PBE+U predicts that LiFeSi2O6 in C2/c has a magnetic moment per atom of 0.0 μB/atom.
r2SCAN+rVV10 gives Cd<sub>2</sub>SSe in Amm2, No. 38 (remark: doubtful: it includes the strain energy of another functional's geometry) an E<sub>form</sub> of -0.6 eV/atom.
DFT (PBE) gives HgZn7SeTe7 in Pm (-2% uniaxial strain along [001]) a cell volume per atom of 29 Å³/atom.
rigid-ion Morse (force field) predicts that BaCaSn2O6 in Amm2 has a cell volume per atom of 14 Å³/atom.
LAK predicts that Ti<sub>2</sub>SiGeO<sub>8</sub> in Imm2, No. 44 has a conduction-band effective mass of 1.57 m_0.
PET-OMat-S (machine-learned potential) predicts that NbTa<sub>2</sub>P<sub>3</sub> in P-6, No. 174 has an isotropic shear modulus μ (Hill approximation) of 36.54 GPa, a VRH Young's modulus of 101.7 GPa, an elastic constant C<sub>11</sub> of 180.2 GPa, an elastic constant C<sub>12</sub> of 153.8 GPa, an elastic constant C<sub>13</sub> of 116.0 GPa and an elastic constant C<sub>33</sub> of 275.5 GPa.
BLYP predicts that PdFe in Pm-3m (remark: not the ground state) has a magnetic moment per atom of 1.7 μB/atom. Experiment gives PdFe (disordered fcc, Fm-3m) a saturation moment per atom of 1.5 μB (298 K, atomically disordered).
DFT (PBEsol) predicts that Cu2BC2 in I4/mmm has a cell volume per atom of 9 Å³/atom.
DFT (PBE) predicts that Bi2O2S in I4/mmm (on the lattice of Bi2O2Se) has a mean nearest-neighbour distance of 2.545 Å and a ⟨d⟩ from the S site to its 20 NNs of 3.581 Å.
PET-OMat-S (machine-learned potential) predicts that PtCoSi<sub>4</sub> in P4/mmm, No. 123 (remark: without LO-TO splitting) has a highest-frequency Γ mode without LO–TO splitting of 388 cm-1.
AM05 predicts that AlInO<sub>3</sub> in Pm-3m, No. 221 (constrained to the LaAlO<sub>3</sub> lattice) has a density of electronic states g(E) within roughly 0.2 eV on either side of the Fermi level of 0.282 states/eV per atom.
DFT (PBEsol) gives PbMg3S2Se2 in Cmmm a mass density of 4.929 g/cm^3, a mean nearest-neighbour distance of 2.681 Å, a cell length a of 7.877 Å, a lattice parameter b of 10.93 Å, a c-axis length of 3.930 Å and a ⟨d⟩ from the Pb site to its 4 NNs of 2.891 Å.
GFN1-xTB (tight binding) predicts that SnGeSi<sub>4</sub>N<sub>8</sub> in Pm, No. 6 (+2.4% strain applied along the [100] axis) has a cell volume per atom of 12 Å³/atom.
DFT (PBEsol) predicts that Cu2InGaSe4 in I-4 (+1.5% shear strain between [001] and [100]) has a theoretical band gap E<sub>g</sub> of 0.0 eV.
PBE+D3(BJ) predicts that SnCP<sub>2</sub>H<sub>5</sub>I<sub>3</sub> in Amm2, No. 38 has a theoretical minimum direct band gap of 1.258 eV.
DFT (PBE) predicts that AlGa<sub>3</sub>In<sub>2</sub>N<sub>6</sub> in P3m1, No. 156 (-0.8% (11-20) biaxial strain) has an ε<sub>⊥</sub> (normal to the (11-20) plane) of 0.578 %.